Computed values

With ωB97M-V//ωB97X-D3(BJ), we obtain for gaseous Mo(NH2)2Cl3 a ground-state spin multiplicity of 2. Calculations on gaseous Ru(HCOO)F4 with ωB97M-V//ωB97X-D3(BJ) yield a ground-state spin multiplicity of 4. With ωB97M-V//ωB97X-D3(BJ), we obtain for gaseous Pt(OH)(hfac)⁺ (cation of: (hexafluoroacetylacetonato)(hydroxo)platinum) a ground-state spin multiplicity of 2. With ωB97M-V//ωB97X-D3(BJ), we obtain for gaseous MnCp(CO)2(PF3)⁻ (anion of: dicarbonyl(cyclopentadienyl)(trifluorophosphine)manganese) a ground-state spin multiplicity of 2. With ωB97M-V//ωB97X-D3(BJ), we obtain for gaseous Pd(NH2)(acac)⁺ (cation of: (acetylacetonato)(amido)palladium) a ground-state spin multiplicity of 2. With ωB97M-V//ωB97X-D3(BJ), we obtain for gaseous VEt3(OH)⁺ (cation of: triethyl(hydroxo)vanadium) a ground-state spin multiplicity of 1. With ωB97M-V//ωB97X-D3(BJ), we obtain for gaseous Mo(CH3CH(CH3)O)F4 a ground-state spin multiplicity of 2. Calculations on gaseous MoO(OOH)Cl2 with ωB97M-V//ωB97X-D3(BJ) yield a ground-state spin multiplicity of 2.